Calculated properties

interstitial O at the Σ75 (3 4̄ 0)/(2 1̄1 10) 52.2° asymmetric grain boundary in CsCl-type NiAl (site 1 of 141, sorted from most to least stable with an ML potential, 0.81 solute atoms nm⁻²) was studied in DFT (PBEsol) (remark: not checked against measurements; counted from an added atom in the bulk, though it's lower there on a host's site; may depend on the cell's size), where its segregation energy from an interstitial site in bulk NiAl (negative if bound) equals -1.95 eV.